Computed values

Compound  System  Theory  Remark  Quadrupole coupling C_Q of ¹⁷O [MHz]
low-density a-InGaZnO4 model with ρ = 4.75 g·cm⁻³  O atom (bonded to 2 In, 1 Ga and 1 Zn; to 1 In, 1 Ga and 1 Zn without the defect; 3.41 Å from the defect) at interstitial H (charge +1; as a hydroxyl; nearest metals Zn at 2.6 Å, In at 2.6 Å, In at 2.7 Å, Ga at 3.3 Å and Ga at 3.6 Å)  HSE06 on r2SCAN geometries  such values missed their lab check; a learned potential made the glass; includes a lasting rearrangement of the glass  3.20